Simulation summary

Calculations on the O/Ni(1 ML)/Cu/Ni(111) system subjected to +2% strain with PET-MAD (a learned potential) yield an Ead of O at 1/4 ML coverage of -3.84 eV, a differential Ead of O (θ from 1/4 to 1/2 ML) of -2.80 eV, a differential Ead of O (θ from 1/2 to 1 ML) of -1.08 eV and a perpendicular O–substrate stretch at θ = 1/4 ML of 528 cm^-1.
With PET-MAD (a learned potential), we obtain for the S-doped Cu Σ5(310) GB (loose-site substitution + tight-site vacancy) a per-defect segregation energy of -1.12 eV, a boundary energy γ of 0.115 J m-2 and an excess volume ΔV/A of 0.938 Å.
With PET-MAD (a learned potential), we obtain for oxygen on a monolayer of Ru on Os on Pd(111) at +4% strain an Ead of O at 1/4 ML coverage of -3.81 eV, a differential Ead of O (θ from 1/4 to 1/2 ML) of -3.39 eV, a differential Ead of O (θ from 1/2 to 1 ML) of -2.68 eV and a perpendicular O–substrate stretch at θ = 1/4 ML of 452 cm^-1.
Calculations on a Σ11(113) iridium grain boundary with hydrogen segregated to interstices 1 and 2 with LDA (Quantum ESPRESSO, on a learned potential's structure) yield a per-defect segregation energy of -0.235 eV and a boundary energy γ of 0.0296 J m-2.
Calculations on the H3Si-OH molecule with OrbMol (a learned potential, on PBE0 structures) yield a silicon–oxygen bond energy of 5.238 eV and a reaction energy with a CF radical of -2.207 eV.
With r2SCAN (VASP), we obtain for O2 on clean Co(0001) an activation energy for O2 dissociation of 0.00 eV, a dissociative adsorption energy of O2 of -5.24 eV and an initial work function before O2 adsorbs of 5.04 eV.
With r2SCAN (our DFT code), we obtain for the O/Ru(0001) system at an applied strain of +7% an Ead of O at 1/4 ML coverage of -3.25 eV and a perpendicular O–substrate stretch at θ = 1/4 ML of 410 cm^-1.
Calculations on one carbon atom migrating via the Si⁰–Si⁺¹–O pathway (entry 55, with a 2.30 Å Si–Si bond and a 148° Si–O–Si angle) at the model A interface between (110) silicon and SiO2 at a strain of -8.0% with PET-MAD (a learned potential) yield an energy difference for the hop (final minus initial) of 3.65 eV and a migration barrier Em of 3.67 eV.
With r²SCAN, we obtain for sample 17 of the a-Ti0.50(Si,Ge)0.50/Si0.5Ge0.5 contact stack with P in place of Si in the amorphous layer (site 3, coordination shell of 3 Ti, 1 Ge and 2 Si) a ΔV (doped − undoped) of -2.34 Å³, an energy change remaining after removal of the dopant of 0.00048 eV and an unrecovered volume change after removing the dopant (magnitude) of 0.31 Å³.
Calculations on the departure of SiF2 from F(H3C)(H3SiO)Si-SiF3 with MP2 (Psi4) yield an Ea of 1.955 eV and a reaction energy of 1.131 eV.
With r2SCAN (our DFT code), we obtain for oxygen chemisorbed on a one-atom-thick rhenium overlayer on platinum on the (111) face of palladium at -2 percent strain (remark: may be unconverged) a work function change at 1/4 ML of -0.16 eV.
With PET-MAD (a learned potential), we obtain for the Cu Σ17(410) GB with C substituting for Cu at the small-volume site a per-defect segregation energy of -0.24 eV, a boundary energy γ of 0.811 J m-2 and an excess volume ΔV/A of 0.413 Å.
With PET-MAD (a learned potential), we obtain for the O-decorated Σ17(334) boundary in Mo (interstitial position 1) a per-defect segregation energy of -2.25 eV, a boundary energy γ of 0.552 J m-2 and an excess volume ΔV/A of 0.300 Å.
With the mean of r2SCAN and BEEF-vdW, we obtain for the O/Pb(111) system at an applied strain of +4% (remark: the structure didn't stay intact) an Ead of O at 1/4 ML coverage of -1.48 eV, a differential Ead of O (θ from 1/4 to 1/2 ML) of -1.24 eV, a differential Ead of O (θ from 1/2 to 1 ML) of -1.65 eV, a work function change at 1/4 ML of -0.17 eV and a ΔE for exchanging the top two layers in the presence of oxygen of 0.00 eV atom⁻¹.
With ωB97M-V (PySCF, def2-TZVPD), we obtain for H3Si–PH2 bond insertion by SiH2 a complex binding energy of 95.80 kJ/mol, an insertion barrier relative to separated reactants of -8.75 kJ/mol and a reaction energy ΔE of -218.62 kJ/mol.
With PET-MAD (a learned potential), we obtain for the O-doped Ru (11-22) GB (interstitial site 1) a per-defect segregation energy of -0.512 eV, a boundary energy γ of 0.189 J m-2 and an excess volume ΔV/A of 0.309 Å.